First-principles data

formula & symmetry & theory & remark & ΔH_mix relative to Rb2In2PbSn (P4mm) and K2In2PbSn (P4mm) [meV per atom] \\
\hline
ordered K0.5Rb1.5In2PbSn & I4mm & LDA & doubtful: it includes the strain energy of another functional's geometry & 1.179 \\